DFT results

Formula & Symmetry & Case & Method & Remark & Result \\
\hline
Sr2Te3 & P-1, #2 & - & r²SCAN & - & formation energy -1.52 eV per atom \\
GaSb3S3Te3 & Pm, #6 & -0.5% uniaxial deformation along [010] & MS-B86bl & - & reflectance at 589 nm 55.09 %; refractive index at 589 nm 4.543; extinction coefficient at 589 nm 3.121; refractive index at 193 nm 1.230; extinction coefficient at 193 nm 1.750 \\
Ta2WFe & P4/mmm, #123 & FM & RPA@PBEsol & doubtful: it includes the strain energy of another functional's geometry & formation energy -0.10 eV per atom \\
CaNiSi2 & P63/mmc, #194 & - & HISS & - & volume 17.2 Å³ per atom \\
Mg2MnIBr5 & Cm, #8 & magnetic moments reversed on every other (001) plane & vdW-DF2 & - & calculated band gap 1.99 eV \\
dolomite-type MgCdC2O6 & - & -4.5% strain along [11-20], no Poisson relaxation & HSE & doubtful & hole mass (harmonic mean over directions) 2.327 m_e \\
InAl4AsSb4 & Imm2, #44 & - & PET-OMAD-S (machine-learned potential) & - & formation energy -0.15 eV per atom \\
FeIr8 & I4/mmm, #139 & - & r²SCAN & - & lattice constant a 8.118 Å; lattice constant c 3.827 Å; density 20.99 g/cm³; mean distance to the nearest neighbour 2.694 Å; shortest distance from Ir to its first shell of neighbours 2.689 Å; longest distance from Ir to its first shell of neighbours 2.723 Å \\
B2 CaCd & Pm-3m, #221 & - & GGA-PBEsol & - & formation energy -0.36 eV per atom \\
Ni2In-type CaH2 & - & initial structure: P63/mmc & LDA & - & onset of strong absorption (10 per μm) 2.216 eV; reflectance at 589 nm 25.15 %; refractive index at 589 nm 2.966; extinction coefficient at 589 nm 0.348; refractive index at 193 nm 1.078; extinction coefficient at 193 nm 1.478 \\
AuIn2SnBi & P3m1 & +3% biaxial strain in the (0001) plane & PET-OMat-S (machine-learned potential) & - & volume 28.9 Å³ per atom \\
HIrS2 & Pmn21, #31 & - & HSE06+D3(BJ) & doubtful & reflectance at 589 nm 35.12 %; refractive index at 589 nm 3.857; extinction coefficient at 589 nm 0.439 \\